Ru in P63/mmc, No. 194, Ar randomly substituted for Ru, c = 3.1/100 per lattice site, no phonons, direction-averaged by r2SCAN + Kubo-Greenwood on PBEsol geometries → residual resistivity ρ0 32.7 μΩ·cm, residual electrical resistivity normalized by defect concentration 10 μΩ cm per % of sites
Rh in Fm-3m, No. 225, S randomly substituted for Rh, c = 5.8/100 per lattice site, no phonons, direction-averaged by LDA + Kubo-Greenwood on PBEsol geometries (remark: many defects may have changed form on relaxing) → residual resistivity ρ0 24.6 μΩ·cm, residual electrical resistivity normalized by defect concentration 4.3 μΩ cm per % of sites
Ni3Al intermetallic in Pm-3m, No. 221, chemical (antisite) disorder, long-range order 0.49, with 1 for full order and 0 for random, initialized ferromagnetically, frozen ions, averaged over directions, 1/ρ = 1/ρ↑ + 1/ρ↓ by LDA + Kubo-Greenwood on PBEsol geometries (remark: not checked against measurements; spin mixing could raise it; spin-orbit coupling, which is left out, would probably raise it; any ferromagnetism of this host is weak, and may not be real) → residual resistivity ρ0 65.1 μΩ·cm
TiSi2 in Fddd, randomly placed Mg atoms on Ti sites, 11.9 per 100 lattice sites, or 36% of the Ti sites, atoms at rest, averaged over directions by PBEsol + Kubo-Greenwood → residual resistivity ρ0 107 μΩ·cm, residual electrical resistivity normalized by defect concentration 9.0 μΩ cm per % of sites
Al in Fm-3m, No. 225, Nb randomly substituted for Al, c = 2.9/100 per lattice site, no phonons, direction-averaged by r2SCAN + Kubo-Greenwood on PBEsol geometries → residual resistivity ρ0 19.1 μΩ·cm, residual electrical resistivity normalized by defect concentration 6.6 μΩ cm per % of sites
CuAl2 intermetallic in I4/mcm, No. 140, Rh randomly substituted for Cu, 11.9 defects per 100 lattice sites, i.e. 36% of the Cu sublattice, static lattice, directionally averaged by LDA + Kubo-Greenwood on PBEsol geometries → residual resistivity ρ0 22.0 μΩ·cm, residual electrical resistivity normalized by defect concentration 1.8 μΩ cm per % of sites
nickel silicide NiSi in Pnma, No. 62, Zr randomly substituted for Si, 6.2 defects per 100 lattice sites, i.e. 12% of the Si sublattice, static lattice, directionally averaged by PBEsol + Kubo-Greenwood (remark: many defects may have changed form on relaxing; a cell changed shape, which a film might not allow) → residual resistivity ρ0 163 μΩ·cm, residual electrical resistivity normalized by defect concentration 26 μΩ cm per % of sites
Ta in Im-3m, No. 229, Ag randomly substituted for Ta, c = 6.0/100 per lattice site, no phonons, direction-averaged by r2SCAN + Kubo-Greenwood on PBEsol geometries → residual resistivity ρ0 29.4 μΩ·cm, residual electrical resistivity normalized by defect concentration 4.9 μΩ cm per % of sites
Cu in Fm-3m, No. 225, As randomly substituted for Cu, c = 2.9/100 per lattice site, no phonons, direction-averaged by LDA + Kubo-Greenwood on PBEsol geometries → residual resistivity ρ0 14.8 μΩ·cm, residual electrical resistivity normalized by defect concentration 5.1 μΩ cm per % of sites
Ir in Fm-3m, No. 225, Ru randomly substituted for Ir, c = 5.8/100 per lattice site, no phonons, direction-averaged by r2SCAN + Kubo-Greenwood on PBEsol geometries (remark: the extrapolation to zero broadening is over 20% unsure; spin-orbit coupling, which is left out, would probably raise it) → residual resistivity ρ0 0.94 μΩ·cm, residual electrical resistivity normalized by defect concentration 0.16 μΩ cm per % of sites
NiAl in Pm-3m, randomly placed Mo atoms on Ni sites, 2.8 per 100 lattice sites, or 6% of the Ni sites, atoms at rest, averaged over directions by LDA + Kubo-Greenwood on PBEsol geometries → residual resistivity ρ0 35.7 μΩ·cm, residual electrical resistivity normalized by defect concentration 13 μΩ cm per % of sites
vanadium silicide VSi2 in P6222, No. 180, randomly distributed Si vacancies, Mott two-current model, 5.8 in every 100 lattice sites, equivalent to 9% of Si sites, spins initialized ferromagnetically, lattice vibrations neglected, direction-averaged by PBEsol + Kubo-Greenwood (remark: spin mixing could raise it; the host has few or slow carriers, so it may be off severalfold) → residual resistivity ρ0 164 μΩ·cm, residual electrical resistivity normalized by defect concentration 28 μΩ cm per % of sites
cobalt silicide CoSi2 in Fm-3m, No. 225, Al randomly substituted for Si, 12.1 defects per 100 lattice sites, i.e. 18% of the Si sublattice, static lattice, directionally averaged by PBEsol + Kubo-Greenwood → residual resistivity ρ0 13.6 μΩ·cm, residual electrical resistivity normalized by defect concentration 1.1 μΩ cm per % of sites
nickel silicide NiSi2 in Fm-3m, No. 225, Cu randomly substituted for Si, 5.8 defects per 100 lattice sites, i.e. 9% of the Si sublattice, static lattice, directionally averaged by LDA + Kubo-Greenwood on PBEsol geometries (remark: over 15% unsure, as the sampled cells differ) → residual resistivity ρ0 34.7 μΩ·cm, residual electrical resistivity normalized by defect concentration 6.0 μΩ cm per % of sites